crystal & symmetry & case & method & remark & result \\
\hline
tetragonal AgCu$_{2}$AsSe$_{4}$ & I-42m, #121 & - & DFT-PBEsol & - & atomic volume 22 Å³/atom \\
YGaN2 & P-4m2 & - & DFT (LDA) & - & stiffness matrix element C13 129.0 GPa; stiffness matrix element C33 183.8 GPa; stiffness matrix element C44 23.46 GPa; isotropic Poisson ratio (VRH) 0.399; longitudinal sound velocity v$_{l}$ (polycrystalline) 5.874 km/s; polycrystalline transverse sound velocity 2.407 km/s \\
tetragonal La$_{2}$Pt & I4/mcm, #140 & - & DFT-r2SCAN & - & ρ$_{0λ}$ along c 12.11 10⁻¹⁶ Ω m² \\
orthorhombic Ba$_{3}$SrO$_{4}$ & Cmmm, #65 & - & LDA (VWN) & - & computed electronic band gap 1.9 eV \\
Na2HgS2 & I4/mmm & - & N12 & without LO-TO splitting & highest phonon wavenumber at q = 0 (without LO–TO splitting) 373 1/cm \\
trigonal CsTlHfF$_{6}$ & P312, #149 & - & DFT-r2SCAN & - & atomic volume 24 Å³/atom \\
rhombohedral HgZnSSe & R3m, #160 & under biaxial strain of -0.5% in the (0001) plane & DFT-r2SCAN & - & atomic volume 24 Å³/atom \\
trigonal ZrNbTiN$_{3}$ & P-3m1, #164 & - & DFT-r2SCAN & doubtful & electron-phonon resistivity at 300 K 98 uOhm cm \\